Compound; Symmetry; Functional; Remark; Surface energy [J/m2]
(001) orthorhombic CuGeO3 surface; -; r2SCAN+U+rVV10; -; 0.4
(331) cubic pyrochlore Y2Ge2O7 surface; -; DFT-r2SCAN; may be polar; 1.6
(10-1) monoclinic Sn2RhMg surface; P21/c; DFT-r2SCAN; -; 0.7
(110) sulvanite-type TaCu3S4 surface; -; DFT-r2SCAN; -; 0.7